Calculated properties

Q: What does ωB97X-D3(BJ) give for the vapor-phase abstraction reaction of Si(OCH₃)₄ with fluorine atoms producing Si(OCH₂)(OCH₃)₃ and HF?
A: The C-H distance (reacting bond in the first reactant) is 1.10 Å, the C-H Mayer bond order (reacting bond in the first reactant) is 0.97 and the Hirshfeld charge on the C at the reaction site in the first reactant is -0.02 e.

Task: estimate the rev-vdW-DF2 result for SiH₄ on the Ni-terminated (100) surface of δ-Ni₂Si (axes b < a < c) bearing 13.4 Si atoms per nm² (1.05 nm² cell) (remark: this method missed its lab check on clean surfaces; it binds differently on the clean surface).
Answer: change in adsorption energy from the clean surface (positive if weaker) 1.41 eV

Q: What does B2GP-PLYP-D3(BJ)//ωB97X-D3(BJ) give for the gas-phase dissociative electron attachment e⁻ + Hf(OMe)3(OSiMe3) → Hf(OMe)3⁻ + OSiMe3 (remark: not checked against measurements)?
A: The thermochemical threshold energy at 0 K is 5.74 eV.

Task: estimate the ωB97M-V//r2SCAN+rVV10 result for the reaction O-La(iPrCp)2* + H2O → O-La(iPrCp)(OH)* + iPrCpH (co-reactant's ligand exchange; following O-H* + La(iPrCp)3 → O-La(iPrCp)2* + iPrCpH; the grafted La is bonded to one O and two OH of the surface) on hydroxylated (0001) surface of hexagonal La₂O₃ with 10.0 OH groups per nm² (1.20 nm² cell) (remark: r2SCAN+rVV10 missed its lab check on barriers; the barrier may be largely the molecule's release from another site).
Answer: activation barrier (from the adsorbed state) 0.97 eV, transition-state energy (relative to the separated reactants) 0.22 eV and reverse barrier (from the adsorbed products) 0.34 eV

Task: estimate the RPBE on r2SCAN geometries result for migration of the Re interstitial in tungsten disilicide (I4/mmm) (remark: not checked against measurements).
Answer: migration barrier (within the (001) plane) 1.32 eV and migration barrier (in all three dimensions) 1.90 eV

Task: estimate the HSE06 on r2SCAN geometries result for an In atom (bonded to 5 O; to 4 O without the defect; 3.13 Å from the defect) at an O vacancy with one H 2.8 Å away (charge -1; as H on metal; the missing O was bonded to 4 In; the metals nearest to the vacant site are In at 1.7 Å, In at 2.0 Å, In at 2.2 Å, In at 2.4 Å and Ga at 3.4 Å) in amorphous In-Ga-Zn oxide (In:Ga:Zn = 3:2:1) (remark: such values missed their lab check, which had only other elements; a learned potential made the glass; it may ionize in a larger cell; metals trap two of the electrons, and in HSE06 such forms are almost never as stable as charge +1).
Answer: quadrupole coupling C_Q of ¹¹⁵In -375 MHz

Q: What does r²SCAN give for an O atom (neighbours Ga at 1.82 Å (which has 4 O), Ga at 1.84 Å (4 O), Zn at 2.08 Å (4 O); 2.6 Å from the defect) at an O vacancy with one H 2.5 Å away (charge -1; as H on metal; the missing O was bonded to 1 Ga and 2 Zn; the metals nearest to the vacant site are Ga at 1.6 Å, Zn at 1.7 Å, Zn at 2.2 Å, Ga at 2.9 Å and Ga at 3.3 Å) in amorphous gallium zinc oxide with an atomic Ga:Zn ratio of 1:1 (remark: not checked against measurements; a learned potential made the glass; metals trap two of the electrons; without the cell's charged background, about 0.2 eV higher per unit of positive charge; with the core hole its sign may differ)?
A: The initial-state O 1s binding-energy shift (relative to its element's mean in the defect-free film) is -0.28 eV and the initial-state O 1s binding-energy shift (relative to the same atom without the defect) is -0.47 eV.

Q: What does harmonic transition-state theory on r2SCAN+rVV10//rev-vdW-DF2 give for CH₃C(O)CHCCH₂* → CH₂CCHC(CH₂)O* + H* on Al/Ru-terminated RuAl(110) (remark: the same calculation in rev-vdW-DF2 missed its lab check on barriers; the slab's lower magnetic state isn't used)?
A: The log10 of the forward rate constant in s⁻¹ (200 °C) is 8.6, the log10 of the forward rate constant in s⁻¹ (300 °C) is 9.3, the log10 of the forward rate constant in s⁻¹ (400 °C) is 9.7, the log10 of the backward rate constant in s⁻¹ (300 °C, per site at unit coverages) is 6.9 and the log10 of the reaction probability per collision from the gas (300 °C) is 0.0.

Q: What does DD-PBE0 on HSE06 geometries give for Tc incorporated on the Al sublattice in sapphire (aluminium oxide) (charge 0, spin 1, about C1 symmetry, nucleus: O with 3 Al at 1.84 to 2.01 Å and 1 Tc at 2.05 Å, 2.05 Å from the atom with the most spin)?
A: The isotropic ¹⁷O hyperfine coupling a is -1.47 MHz, the axial ¹⁷O hyperfine coupling b (A∥ = a + 2b) is -2.82 MHz, the quadrupole coupling eQVzz/h of ¹⁷O is 2.58 MHz and the net spin on the atom (in its Voronoi cell) is 0.032 electrons.

Task: estimate the HSE result for the O–Si complex (O_{N}–Si_{B}) in hexagonal boron nitride (at the measured lattice, charge +1, spin 1/2, about Cs symmetry, nucleus: N with 2 B at 1.43 to 1.44 Å and 1 Si at 1.68 Å, 1.68 Å from the atom with the most spin, mean of 2 alike).
Answer: isotropic ¹⁴N hyperfine coupling a 18.2 MHz, axial ¹⁴N hyperfine coupling b (A∥ = a + 2b) 3.78 MHz, quadrupole coupling eQVzz/h of ¹⁴N -1.30 MHz, field-gradient asymmetry η 0.30, net spin on the atom (in its Voronoi cell) 0.065 electrons and net s spin on the atom (in its PAW sphere) 0.007 electrons

Task: estimate the r²SCAN result for an O atom (bonded to 1 In, 2 Ga and 1 Zn; 3.64 Å from the defect) at an O vacancy holding one H (charge +1; as H on metal; the missing O was bonded to 1 In and 2 Zn; nearest metals Zn at 1.9 Å, In at 1.9 Å, Zn at 1.9 Å, Ga at 3.5 Å and Ga at 3.7 Å) in amorphous In-Ga-Zn-O (In:Ga:Zn = 1:2:1) (remark: such values missed their lab check; a learned potential made the glass; includes a lasting rearrangement of the glass; the sign means little, as η is near 1).
Answer: quadrupole coupling C_Q of ¹⁷O -2.63 MHz and field-gradient asymmetry η 0.92

Task: estimate the r²SCAN result for a free-standing (100) slab, 0.73 nm thick, of PtAl (P2₁3) (6 atomic layers, both faces Al/Pt-terminated and cut 0.92 Å above the next Al/Pt layer, with 4.2 H atoms/nm² adsorbed in an ordered layer on the top face, 300 K, current along the more conductive in-plane <100> axis) (remark: not checked against measurements).
Answer: ballistic conductance per width (Fermi level shifted by -0.2 eV) 5.08 G₀/nm, ballistic conductance per width (Fermi level shifted by -0.1 eV) 4.12 G₀/nm, ballistic conductance per width (Fermi level shifted by +0.1 eV) 3.59 G₀/nm and ballistic conductance per width (Fermi level shifted by +0.2 eV) 3.45 G₀/nm